{"formula": "MgO", "sg": "Fm-3m", "case": "Li on Mg's site next to Na on Mg's site, charge 0, spin 1, about C2v symmetry, nucleus: Mg with 6 O at 2.07 to 2.15 Å, 2.15 Å from the atom with the most spin, mean of 4 alike", "xc": "DD-PBE0 on HSE06 geometries", "remark": "HSE06, which gave the structure, may spread the hole too far", "quadrupole coupling eQVzz/h of ²⁵Mg [MHz]": 3.95, "net spin on the atom (in its Voronoi cell) [electrons]": -0.006}
{"formula": "alpha-Al2O3", "sg": "R-3c", "case": "Mg on Al's site next to Y on Al's site, charge 0, spin 1/2, about C1 symmetry, nucleus: Mg with 6 O at 1.90 to 2.30 Å, part of the defect, 2.3 Å from the atom with the most spin", "xc": "DD-PBE0 on HSE06 geometries", "quadrupole coupling eQVzz/h of ²⁵Mg [MHz]": 8.82, "net spin on the atom (in its Voronoi cell) [electrons]": -0.003}